Calculated properties

GGA-PBEsol gives a Cs-on-K substitution (Cs(K)) in potassium tetrafluorobromate (KBrF4) (space group I4/mcm) (1-in-4 replacement) a computed largest spacing between adjacent energy levels near the Fermi level of 3.285 eV and a computed E_LUMO − E_HOMO of 3.285 eV.
HSE predicts that a Mg-on-Ag substitution (Mg(Ag)) in a sheet of Ag2TcBr6 (1-in-8 replacement) (remark: doubtful: the cells may differ in a second way, such as a distortion that only some of them made, so their differences needn't come from the stated change) has a workfunction of 6.41 eV.
HSE06+D3(BJ) gives a sheet of Ti3Se2 (space group I4/mmm) (1 layer) (remark: doubtful) a workfunction of 4.25 eV.
r2SCAN+D3(BJ) gives a Re-on-Al substitution (Re(Al)) (next to 1 N) in Al6C3N2 (space group R-3m) (1-in-24 replacement) (remark: doubtful) a total magnetic moment per cell of 0.492 μ_B.
r²SCAN gives the ordered GaP0.75Sb0.25 (1 0 0) surface (space group I-42m) (14.0-Å-thick slab) an electron affinity of 4.48 eV.
GGA-PBEsol gives the ordered Hf0.25Zr0.75Sb0.5P0.5 (11-20) surface (space group P3m1) (5.7-Å-thick slab) an electronic density of states near the Fermi level (within about 0.2 eV) of 0.312 states/eV per atom.
HSE predicts that the (101) surface of Rh5Ni4 (space group I4/mmm) (9.9 Å film) has a workfunction of 4.45 eV.
r2SCAN+SOC gives the Au3Ag (1 0 0) surface (space group I4/mmm) (4.1-Å-thick slab) (remark: doubtful) a workfunction of 4.99 eV.
SevenNet-l3i5 (machine-learned potential) predicts that LaPd2Ga (space group R-3m) has a minimum optical phonon frequency ω_min at the Γ point (imaginary modes negative) of 34.03 1/cm.
r²SCAN gives the neutral As self-interstitial (As(i)) in In6N5As (space group P31m) (36 atoms per supercell) a maximum host-atom displacement of 1.139 angstrom.
TASK gives the (110) surface of CrIr (space group P4/mmm) (5.6 Å film) (remark: doubtful: the cells may be in different spin or electronic states, so their differences needn't come from the stated change) a net magnetization of 1.82 μB/atom.
r²SCAN gives CuGaOS (space group P21/c) (remark: doubtful) a direction-averaged hole mass mh (harmonic mean) of 0.552 m_0.